First-principles data

| Compound | Theory | Remark | log10 of the forward rate coefficient in s⁻¹ at 200 °C | log10 of the forward rate coefficient in s⁻¹ at 300 °C | log10 of the forward rate coefficient in s⁻¹ at 400 °C | log10(k_rev/s⁻¹) at 300 °C, per site at unit coverages |
|---|---|---|---|---|---|---|
| conversion of the ring species cyclo[CCHCHCHCH]* to cyclo[CCCHCHCH]* with release of H* onto Ru(10-11) | harmonic transition-state theory on optB88-vdW//rev-vdW-DF2 | the same calculation in rev-vdW-DF2 missed its lab check on barriers | 7.9 | 8.9 | 9.5 | 7.4 |